{"compound": "a-InGaZnO₄ cooled at a rate of 270 × 10¹² K/s", "system": "Ga atom (bonded to 4 O; 3.66 Å from the defect) at interstitial H (charge -1; as H on metal; nearest metals Zn at 1.7 Å, In at 2.0 Å, Zn at 2.1 Å, Ga at 2.7 Å and Ga at 3.4 Å)", "method": "r2SCAN meta-GGA", "remark": "such values missed their lab check; a learned potential made the glass; usually not the lowest form at this charge", "⁷¹Ga quadrupolar coupling constant C_Q [MHz]": -17.2, "electric field gradient asymmetry parameter": 0.68}
{"compound": "a free-standing (110) film of 6 cation layers cut from tetragonal (P42/nmc) ZrO2", "system": "indexed on a 3.6 × 3.6 × 5.2 Å cell, with 1 × (O added as a peroxide) on each face per 26 Å² cell", "method": "PBEsol on r2SCAN+rVV10 geometries", "remark": "not checked against measurements", "parent bulk phase energy with the monoclinic (P21/c) bulk set to zero [meV per cation]": 78.7}
{"compound": "N2 O1 Si2", "space_group": "Cmc2₁", "system": "C–O defect pair (C_N–O_N), charge +1, C1 symmetry, atom: the defect's C, with 3 Si as neighbours", "method": "HSE06 at r2SCAN's lattice", "largest wavenumber from the one-atom partial Hessian (rest of the lattice frozen) [1/cm]": 951}
{"compound": "β-Si₃N₄", "space_group": "P6₃/m", "system": "interstitial Fe, charge +2, spin 2, about Ci symmetry, nucleus: Si with 4 N at 1.72 to 1.78 Å, 3.47 Å from the atom with the most spin, mean of 2 alike, the highest in isotropic coupling's size of 3 such", "method": "r2SCAN on HSE06 geometries", "remark": "the isotropic part lacks core polarization", "²⁹Si a_iso [MHz]": 0.65, "axial spin-dipolar term b of the ²⁹Si A-tensor (A∥ = a_iso + 2b) [MHz]": -0.32}
{"compound": "gas-phase reaction MgCl(OEt) → MgCl + OEt", "method": "PBE0-D3(BJ)", "r(Mg-O), leaving ligand, reactant geometry [Å]": 1.751, "summed Wiberg-Mayer bond order to the departing ligand": 0.31, "k_rel (relaxed force constant) of the bond undergoing dissociation [N/m]": 367, "Bader charge of the leaving ligand in the reactant [e]": -0.88, "unrelaxed electronic dissociation energy [kJ mol⁻¹]": 379}
{"compound": "amorphous InGaZnO_x (In/Ga/Zn molar ratio 3/1/2)", "system": "O atom (neighbours Ga at 1.85 Å (which has 5 O), Zn at 1.97 Å (4 O), Zn at 2.02 Å (4 O), In at 2.25 Å (4 O); 2.87 Å from the defect) at an O vacancy (charge 0; the missing O was bonded to 2 In and 1 Ga; nearest metals In at 1.5 Å, In at 1.6 Å, Ga at 2.9 Å, Ga at 3.1 Å and In at 3.4 Å)", "method": "r2SCAN meta-GGA", "remark": "such values missed their lab check; a learned potential made the glass; it may ionize in a larger cell; includes a lasting rearrangement of the glass", "C_Q(¹⁷O) [MHz]": 3.26, "electric field gradient asymmetry parameter": 0.68}
{"compound": "zinc-blende GaAs", "space_group": "F4̄3m", "system": "interstitial La, in the lowest-lying minimum on its diffusion path", "method": "r2SCAN meta-GGA", "remark": "this method missed its lab check", "charge-state +3 relaxation volume, Fermi level pinned to the valence band edge [Å³]": 49.1, "Ω_rel for q = +3 with E_F at the conduction-band minimum [Å³]": 102.3}
{"compound": "MgF₂(110) slab", "system": "ligand transfer F* + BCl3 → Cl* + BFCl2, which hands Cl to a top Mg atom (originally bonded to 5 F), 1.58 nm² supercell", "method": "ωB97M-V//r2SCAN+rVV10", "remark": "not checked against measurements", "adsorption energy of the reactant in the initial state, negative when bound [eV]": -0.85}
{"compound": "B-doped wurtzite AlN with B on 4.17% of cation sites", "system": "relaxed lattice parameters and positions (zero stress), one Al₄₆B₂N₄₈ SQS, no configurational averaging", "method": "HSE06 hybrid DFT", "remark": "the same calculation in r2SCAN+rVV10 missed its lab check", "k_t² [%]": 6.6}
{"compound": "Al(CH₃CH(CH₂)CH₃)3Cl* + RhCl₂* → Al(CH₃CH(CH₂)CH₃)2Cl* + Rh(CH₃CH(CH₂)CH₃)Cl₂* on the Al/Rh-terminated RhAl(110) surface", "method": "harmonic transition-state theory on rev-vdW-DF2", "remark": "this method missed its lab check on barriers; an adsorbate has partly split; a much lower path may exist; further bonds break past the saddle", "log10 k_b (s⁻¹ per site, unit coverages) at 300 °C": -5.1}
{"compound": "(2×1) reconstruction of clean Si(001)", "system": "gain peak (mostly the Ge-H stretch of GeH bonded to three Si) in the infrared difference spectrum (after less before, reacting groups only, field normal to the surface, 20 cm-1 line width) of the step SiH2Cl2(g) → SiHCl2* + H* (at neighbouring atoms of two dimers in one row (bare Ge and bare Ge)), 2.4 nm² surface cell", "method": "r2SCAN+rVV10", "remark": "the product may have lower forms", "harmonic normal-mode frequency [1/cm]": 2070}
{"compound": "near-interface N-Al3 dangling bond for Al₂O₃ on Al₀.₂₅Ga₀.₇₅N(0001)", "system": "distance from interface 2 1.3 Å, within Al₀.₂₅Ga₀.₇₅N, (0001̄) N-face in contact with Al₂O₃", "method": "HSE06 hybrid DFT", "remark": "one site in one model; this method missed its lab check", "A_iso(14N) of the atom with the highest spin population, q = 0 [MHz]": 25.3}
{"compound": "amorphous In2O3", "system": "O atom (of a hydroxyl; neighbours In at 2.25 Å (which has 5 O), In at 2.30 Å (6 O), In at 2.35 Å (6 O); H at 0.996 Å; 1.0 Å from the defect) at interstitial H (charge +1; as a hydroxyl; nearest metals In at 2.6 Å, In at 2.6 Å, In at 2.9 Å, In at 3.0 Å and In at 3.2 Å)", "method": "r2SCAN with half a core hole", "remark": "such values missed their lab check; a learned potential made the glass", "chemical shift of the O K absorption edge onset vs. the same atom with the defect absent [eV]": 2.00, "O K-edge absorption centroid shift relative to the same atom without the defect [eV]": 1.65}
{"compound": "Sn_Ga defect in a free-standing GaSe monolayer", "method": "r2SCAN+rVV10", "remark": "a lower bound, as the guest's own compounds aren't counted; not checked against measurements", "defect formation energy in the neutral charge state, Ga-rich limit, α-Sn reference [eV]": 1.79, "defect formation energy in the neutral charge state, Se-rich limit, α-Sn reference [eV]": 0.53}
{"compound": "added fluorine atom in amorphous W₂N", "system": "avg. across cells", "method": "r2SCAN on a learned potential's geometries", "remark": "a learned potential made the glass; too high, as those sites weren't relaxed in DFT", "median energy of its other sites above the most stable [eV]": 3.13}
{"compound": "H-terminated AlN(0001) apart from the reaction site", "system": "reaction H2(g) + C2H5* → H* + C2H6(g) (exchange with a surface group; the molecule's H atom bonds to the surface group's C atom, and the rest of the molecule stays on the surface) at a surface Al atom, θ_H = 0.75 ML, neighbouring Al site occupied by H, cell area 1.00 nm²", "method": "rev-vdW-DF2//r2SCAN+rVV10", "remark": "not checked against measurements; the saddle covers only part of the step", "activation barrier from the adsorbed state [eV]": 1.01, "E_TS relative to separated reactants [eV]": 0.70, "reverse barrier height with respect to an intermediate [eV]": 1.15}
{"compound": "molecular O₂ trapped interstitially in an amorphous In/Ga/Zn oxide, In:Ga:Zn = 4:1:1", "system": "E_F at the conduction band minimum, O₂ gas reservoir, average for sites adjoining voids", "method": "HSE06 (relaxed in HSE06)", "remark": "a learned potential made the glass; not checked against measurements, and a related check on crystals missed; without dispersion", "ΔE_f (charge 0) [eV]": 1.08, "ΔE_f (charge -1) [eV]": 0.49, "ΔE_f (charge -2) [eV]": 0.11}
{"compound": "one Ne atom on free-standing monolayer 1T-HfS2 with one S vacancy in the upper face", "method": "r2SCAN+rVV10", "change in zero-point energy on going from the free gas to the transition state for passing through [eV]": 0.048}
{"compound": "ScF₃(100) surface at a six-coordinate site", "system": "reaction Sc* + 3 F* + HCl(g) → Sc vacancy + ScF2Cl(g) + HF(g) at a top Sc atom (originally bonded to 6 F), 1.62 nm² supercell", "method": "rev-vdW-DF2//r2SCAN+rVV10", "remark": "r2SCAN+rVV10 missed its lab check on which materials etch; includes a rearrangement of the surface; the vacancy's form may be peculiar to r2SCAN+rVV10", "overall reaction energy per atom removed [eV]": 4.50}
{"compound": "3R-stacked bilayer MoS₂ (AbA BcB)", "system": "under 2 GPa of vertical compressive stress, atomic planes lettered upward, capitals mark anions", "method": "rev-vdW-DF2 with spin-orbit coupling", "remark": "not checked against measurements", "calculated E_gap [eV]": 1.06}
{"compound": "γ-ZrH", "method": "r2SCAN+rVV10//rev-vdW-DF2", "remark": "not checked against measurements", "G_f at 200 °C vs. solid Zr and H₂ gas at 1 bar (harmonic) [eV atom⁻¹]": -0.316, "G_f at 300 °C vs. solid Zr and H₂ gas at 1 bar (harmonic) [eV atom⁻¹]": -0.279, "G_f at 400 °C vs. solid Zr and H₂ gas at 1 bar (harmonic) [eV atom⁻¹]": -0.241}
{"compound": "N on O's site in amorphous In-Ga-Zn oxide (In:Ga:Zn = 10:1:1)", "system": "mean over sites", "method": "HISS", "remark": "a learned potential made the glass; not checked against measurements, and a related check on crystals missed; a single hole may be bound too weakly", "effective correlation energy U [eV]": 0.30}
{"compound": "isolated slab with 5 metal-atom layers built from bulk ferroelectric Pca21 Hf₀.₅Zr₀.₅O₂ in the (111) orientation", "system": "spontaneous polarization along c, Hf/Zr/Hf/Zr plane sequence, 2 OH⁻/45 Å² added to the + face, 2 H⁺/45 Å² to the − face", "method": "r2SCAN+rVV10", "remark": "not checked against measurements; it may have no barrier to the lower form; only metastable", "⟨d_M–O⟩ for μ_3-O at the negative polar surface [Å]": 2.16, "average partial charge (Bader) of O with cation coordination number 3 at the negative polar surface [e]": -1.34, "⟨d_M–O⟩ for μ_4-O at the negative polar surface [Å]": 2.19, "average partial charge (Bader) of O with cation coordination number 4 at the negative polar surface [e]": -1.34, "d_avg(OH–cation) for 2-fold coordination at the negative polar surface [Å]": 2.21, "mean q_Bader of OH bound to 2 cations (P− surface) [e]": -0.71}
{"compound": "oxygen vacancy near the a-ZrO₂/a-Al₂O₃ interface", "system": "a-Al₂O₃ side, 2.0 Å from interface 2, local coordination 3 Al + 1 Zr, Fermi level at the valence band maximum of a-ZrO₂, O₂ molecule reference", "method": "HSE06 hybrid DFT", "remark": "one site in one model; includes a wider rearrangement of the stack; not converged with the cell's size; a lower structure may be missing; not checked against measurements", "ΔE_f, charge state +2 [eV]": -1.87}
{"compound": "Fe–Re pair (neutral atoms, isolated)", "system": "lowest electronic state found, relative to the separated-atom limit", "method": "scalar-relativistic LDA", "remark": "not checked against measurements", "interatomic potential at 0.7 Å [eV]": 690.6, "interatomic potential at 0.8 Å [eV]": 381.8, "interatomic potential at 0.9 Å [eV]": 216.8}
{"compound": "electron-induced dipolar dissociation of gaseous ZnClI into Cl⁻ and ZnI⁺", "method": "CCSD(T)//ωB97X-D3(BJ)", "remark": "not checked against measurements", "thermodynamic energy threshold E_thr at 0 K [eV]": 9.11}
{"compound": "3C-SiC (space group F-43m) with 1.56% of the C atoms replaced by Ge (7.6×10²⁰ cm⁻³)", "system": "neutral dopants arranged periodically, fixed undoped r2SCAN cell, without spin-orbit interaction", "method": "r2SCAN meta-GGA", "remark": "not checked against measurements", "no. of free carriers per dopant (host conduction or valence band)": 0.00}
{"compound": "oxygen vacancy in amorphous mixed In–Ga oxide, metal ratio In:Ga = 1:2", "system": "site-averaged", "method": "HSE06 (relaxed in HSE06)", "remark": "a learned potential made the glass; not checked against measurements", "lowest vacancy hopping barrier for a single hop in the +2 charge state [eV]": 0.72}
{"compound": "amorphous SiO₂ surface with OH at an areal density of 4.1 nm⁻²", "system": "Al atom (bonded to 3 N, and to O of the surface) of intact adsorbed Al(NMe2)3, 0.69 nm⁻² coverage", "method": "HSE06 ΔSCF on r2SCAN+rVV10 geometries", "remark": "not checked against measurements; one small patch, and a learned potential made the glass; the surface is metastable, as it has a lower form; at best metastable, as a reacted form is lower", "core-level Al 2p3/2 binding-energy shift (relative to Al bonded to 3 N in gaseous Al(NMe2)3) [eV]": 0.69}
{"compound": "α-Al₂O₃", "space_group": "R3̄c", "system": "Ir dopant on an Al site, net magnetization 1 μB (q = +1), 0 μB (q = 0)", "method": "r2SCAN meta-GGA", "remark": "this method missed its lab check", "(1+/0) level relative to the valence band maximum [eV]": 1.77, "(1+/0) level's depth below the conduction band minimum [eV]": 5.38}
{"compound": "elementary step CH₃CC* + * → CH₂CC* + H* on Ru(101̄1)", "method": "harmonic transition-state theory on RPBE//rev-vdW-DF2", "log₁₀ of the forward rate constant k_f (s⁻¹) at 200 °C": 4.6, "log₁₀ of the forward rate constant k_f (s⁻¹) at 300 °C": 6.0, "log₁₀ of the forward rate constant k_f (s⁻¹) at 400 °C": 6.9, "log10 k_b (s⁻¹ per site, unit coverages) at 300 °C": 7.3}
{"compound": "otherwise clean GaN(10-10), with one In atom in the nearest like top site that isn't bonded to the site", "system": "reaction H* + H* → H2(g) (recombinative desorption) at two bonded surface atoms (Ga-H and N-H), 1.32 nm² supercell", "method": "RPBE//r2SCAN+rVV10", "remark": "r2SCAN+rVV10 missed its lab check on barriers", "E_act [eV]": 2.40, "barrier for the back reaction of the adsorbed products [eV]": 0.79}